{"compound": "orthorhombic SrSnO3", "space_group": "Pnma", "system": "(100) surface plane, O-terminated, with SrSnO beneath, from the bulk band edges", "method": "r²SCAN", "CBM depth below vacuum [eV]": 4.2}